Compound; Space group; Case; Theory; Formation energy [eV/atom]
CuPtAsS2; Cmc2_1, orthorhombic; -; r2SCAN; -0.48
FeGeO3 clinopyroxene; C2/c; -; r2SCAN+U; -1.77
Y2IrCu3; P2_1/m, monoclinic; without spin polarization; r2SCAN; -0.42
BaAg3Ga2; P6/mmm; -; r2SCAN; -0.21
Pb3Te4; R-3m, rhombohedral; -; r2SCAN+rVV10; -0.29
ZnTi4N3; P6_3/mmc, hexagonal; -; r2SCAN; -1.56
Ti2WSi2; P4/mbm; -; r2SCAN; -0.70
ZrTaC2; R-3m, rhombohedral; -; r2SCAN; -0.89
HfNb4C4; I4/m, tetragonal; -; r2SCAN; -0.72
AlAsSe3; Cmc21; -; rev-vdW-DF2; -0.48
CrZr24W7N48; Cm, monoclinic; -; r2SCAN; -1.41
MgAl(HAsO4)(AsO4)·2H2O; P2_1, monoclinic; -; r2SCAN+rVV10; -1.73
CeRhCd2; Cmcm, orthorhombic; -; r2SCAN; -0.56
YNiGa3; Pnma, orthorhombic; -; r2SCAN; -0.62
CuMgInTe3; C222_1, orthorhombic; -; r2SCAN+rVV10; -0.55
sodium metagallate; Pna2_1, orthorhombic; -; r2SCAN+rVV10; -2.09
Pd13B2; P-1, triclinic; -; r2SCAN; -0.19
ZnCN2; I-42d; -; HSE06; -0.09
CaTi2N3; Immm, orthorhombic; -; revTPSS; -1.55
BiICl2; C2/m, monoclinic; -; r2SCAN+rVV10; -0.97
lithium monoarsenide; P2_1/c, monoclinic; -; r2SCAN+rVV10; -0.57
W11Al4; P-1, triclinic; -; r2SCAN; -0.01
NaNb2Te4; P3m1, trigonal; -; optB86b-vdW; -0.52
Cs2Ga2As2O; C2/m; -; r2SCAN+rVV10; -1.02